Formula & Symmetry & Case & Method & Calculated largest gap near E$_F$ [eV] & Calculated HOMO-LUMO gap [eV] \\
\hline
orthorhombic Cd$_2$HgSe$_2$Te & #44 & arsenic at the tellurium position, on 1 of 5 sublattice sites & r²SCAN & 0.240 & 0.000 \\
Cu4Ga3AlO8 & P-3m1 & - & HSE06 & 2.604 & 2.604 \\